DFT results

With r2SCAN meta-GGA, we obtain for Nb$_{6}$Mn$_{4}$AgPd (I4/mmm) a calculated density of 9.013 g/cm³, a ⟨d$_{NN}$⟩ of 2.665 Å, a unit-cell edge length a of 4.202 Å, a lattice parameter c of 20.69 Å, a mean bond length at the Pd site for 12-fold coordination of 2.955 Å and a mean bond length at the Ag site for 12-fold coordination of 2.955 Å.

Calculations on PbSn$_{4}$S$_{5}$ (C2/m) with r2SCAN meta-GGA yield a calculated density of 5.608 g/cm³, a ⟨d$_{NN}$⟩ of 2.881 Å, a unit-cell edge length a of 13.70 Å, a b of 4.132 Å, a lattice parameter c of 10.12 Å and an angle between the a and c axes of the conventional cell of 119.5 °. Experiment gives PbSn4S5 (montesite) a density of 5.66 g/cm³ (natural, massive; species status uncertain).

With DFT (PBEsol), we obtain for Al2Te3 (I41md) a calculated density of 4.196 g/cm³, a ⟨d$_{NN}$⟩ of 2.602 Å, a unit-cell edge length a of 7.666 Å, a lattice parameter c of 11.77 Å and a ⟨d⟩ from the Al site to its 4 NNs of 2.638 Å. In experiments on Al2Te3 (hexagonal, P63mc), the density is 4.5 g/cm³.

With r2SCAN meta-GGA, we obtain for Sc$_{3}$Pd$_{2}$Ru (P4/mmm) a calculated density of 7.185 g/cm³, a ⟨d$_{NN}$⟩ of 2.791 Å, a unit-cell edge length a of 3.260 Å, a lattice parameter c of 9.762 Å and a ⟨d⟩ from the Ru site to its 8 NNs of 2.766 Å.

Calculations on stannite Cu$_{2}$HgGeTe$_{4}$ with r2SCAN meta-GGA yield a calculated density of 6.591 g/cm³, a ⟨d$_{NN}$⟩ of 2.613 Å, a unit-cell edge length a of 6.187 Å, a lattice parameter c of 11.99 Å and a ⟨d⟩ from the Ge site to its 4 NNs of 2.642 Å. When Cu2HgGeTe4 (I-42m) is measured, the density is 6.743 g/cm³ (tetragonal, calculated from X-ray cell) and a = 6.114, c = 11.928 Å (stannite, 300 K).

With r2SCAN meta-GGA, we obtain for Hf$_{2}$CO (P4/mmm) a calculated density of 13.30 g/cm³, a ⟨d$_{NN}$⟩ of 2.285 Å, a unit-cell edge length a of 3.243 Å, a lattice parameter c of 4.569 Å and a ⟨d⟩ from the Hf site to its 6 NNs of 2.290 Å.

With r2SCAN meta-GGA, we obtain for Zr5Cr (P4/mmm) a calculated density of 6.486 g/cm³, a ⟨d$_{NN}$⟩ of 3.034 Å, a unit-cell edge length a of 3.246 Å, a lattice parameter c of 12.35 Å and an average distance from the Zr site to its first coordination shell of 3.210 Å.

Calculations on Y2Ag2Te (P-6m2) with DFT (PBEsol) yield a calculated density of 6.778 g/cm³, a ⟨d$_{NN}$⟩ of 2.935 Å, a unit-cell edge length a of 4.491 Å, a lattice parameter c of 7.309 Å and a ⟨d⟩ from the Ag site to its 3 NNs of 2.593 Å.

Calculations on RbKAg$_{2}$Se$_{2}$ (P4mm) with r2SCAN meta-GGA yield a calculated density of 5.050 g/cm³, a ⟨d$_{NN}$⟩ of 2.997 Å, a unit-cell edge length a of 4.570 Å, a lattice parameter c of 7.845 Å and a ⟨d⟩ from the Ag site to its 4 NNs of 2.807 Å.

Calculations on WZrC2 (P-6) with r2SCAN meta-GGA yield a calculated density of 10.16 g/cm³, a ⟨d$_{NN}$⟩ of 2.166 Å, a unit-cell edge length a of 5.301 Å, a lattice parameter c of 6.024 Å and an average distance from the Zr site to its first coordination shell of 2.277 Å.

Calculations on Y$_{2}$ZnGeN$_{4}$ (I$\bar{4}$) with HSE06 hybrid DFT yield a calculated density of 5.335 g/cm³, a ⟨d$_{NN}$⟩ of 2.003 Å, a unit-cell edge length a of 4.930 Å, a lattice parameter c of 9.522 Å and a ⟨d⟩ from the Y site to its 4 NNs of 2.247 Å.

Calculations on Sr$_{2}$CaZn$_{2}$P$_{4}$ (C2/m) with r2SCAN meta-GGA yield a calculated density of 3.947 g/cm³, a ⟨d$_{NN}$⟩ of 2.605 Å, a unit-cell edge length a of 15.48 Å, a b of 4.202 Å, a lattice parameter c of 6.556 Å and an angle between the a and c axes of the conventional cell of 111.9 °.

With HSE06 hybrid DFT, we obtain for Zn$_{2}$GeSeS$_{3}$ (Cm) a calculated density of 3.992 g/cm³, a ⟨d$_{NN}$⟩ of 2.279 Å, a unit-cell edge length a of 7.830 Å, a b of 7.941 Å, a lattice parameter c of 6.350 Å and an angle between the a and c axes of the conventional cell of 127.1 °.

Calculations on Y$_{3}$LiCu$_{2}$ (P4/mmm) with r2SCAN meta-GGA yield a calculated density of 4.944 g/cm³, a ⟨d$_{NN}$⟩ of 3.016 Å, a unit-cell edge length a of 3.516 Å, a lattice parameter c of 10.89 Å and a ⟨d⟩ from the Li site to its 8 NNs of 3.240 Å.

With r2SCAN meta-GGA, we obtain for CdGeN$_{2}$ (I$\bar{4}$2d) a calculated density of 6.778 g/cm³, a ⟨d$_{NN}$⟩ of 1.964 Å, a unit-cell edge length a of 4.920 Å, a lattice parameter c of 8.624 Å and a ⟨d⟩ from the Cd site to its 4 NNs of 2.266 Å.

Calculations on B$_{5}$N$_{2}$As$_{2}$Sb (R3m) with r2SCAN meta-GGA yield a calculated density of 5.079 g/cm³, a ⟨d$_{NN}$⟩ of 1.819 Å, a unit-cell edge length a of 3.205 Å, a lattice parameter c of 38.98 Å and a ⟨d⟩ from the N site to its 4 NNs of 1.827 Å.

Calculations on Ba$_{2}$AlGa$_{3}$O$_{8}$ (P1) with r2SCAN meta-GGA yield a calculated density of 4.873 g/cm³, a ⟨d$_{NN}$⟩ of 1.928 Å, a unit-cell edge length a of 5.286 Å, a b of 5.321 Å, a lattice parameter c of 8.878 Å and a mean bond length at the Al site for 4-fold coordination of 1.758 Å.

With DFT (PBEsol), we obtain for Ca$_{2}$Cu$_{2}$In (Immm) a calculated density of 4.946 g/cm³, a ⟨d$_{NN}$⟩ of 2.745 Å, a unit-cell edge length a of 4.338 Å, a b of 5.664 Å, a lattice parameter c of 8.802 Å and a ⟨d⟩ from the Ca site to its 15 NNs of 3.341 Å.

Calculations on Au$_{4}$Co$_{3}$ (I4/mmm) with DFT (PBEsol) yield a calculated density of 15.96 g/cm³, a ⟨d$_{NN}$⟩ of 2.593 Å, a unit-cell edge length a of 2.760 Å, a lattice parameter c of 26.34 Å and an average distance from the Co site to its first coordination shell of 2.670 Å.

Calculations on Y$_{2}$Hf$_{2}$GeSi (P4mm) with r2SCAN meta-GGA yield a calculated density of 7.776 g/cm³, a ⟨d$_{NN}$⟩ of 2.923 Å, a unit-cell edge length a of 4.172 Å, a lattice parameter c of 7.799 Å and a ⟨d⟩ from the Hf site to its 8 NNs of 2.917 Å.

With r2SCAN meta-GGA, we obtain for AuCoTe$_{2}$ (P6$_{3}$/mmc) a calculated density of 8.672 g/cm³, a ⟨d$_{NN}$⟩ of 2.564 Å, a unit-cell edge length a of 3.811 Å, a lattice parameter c of 15.56 Å and a ⟨d⟩ from the Te site to its 4 NNs of 2.564 Å.

Calculations on Cd$_{6}$ZrO$_{8}$ (Fm$\bar{3}$m) with r2SCAN meta-GGA yield a calculated density of 7.157 g/cm³, a ⟨d$_{NN}$⟩ of 2.239 Å, a unit-cell edge length a of 9.395 Å and a ⟨d⟩ from the Cd site to its 6 NNs of 2.357 Å.

Calculations on NaCuS (F-43m) with HSE06 hybrid DFT yield a calculated density of 3.660 g/cm³, a ⟨d$_{NN}$⟩ of 2.595 Å, a unit-cell edge length a of 5.993 Å and a ⟨d⟩ from the Cu site to its 4 NNs of 2.595 Å.

Calculations on InVO$_{4}$ (Pnc2) with r2SCAN meta-GGA yield a calculated density of 5.584 g/cm³, a ⟨d$_{NN}$⟩ of 1.811 Å, a unit-cell edge length a of 4.983 Å, a b of 4.665 Å, a lattice parameter c of 5.878 Å and a ⟨d⟩ from the V site to its 4 NNs of 1.758 Å. Measurements on InVO4 (phase not stated) find a density of 4.61 g/cm³ (crystalline phase).